First-principles data

Task: estimate the hybrid DFT (HSE06) result for Ti on Si's site in GeSi3 in P-4m2 (an ordered alloy, on the 2g site with 2 Si + 2 Ge neighbours at a mean 2.38 Å).
Answer: distance from the Ti atom to its nearest neighbour, Ge (charge 0) 2.51 Å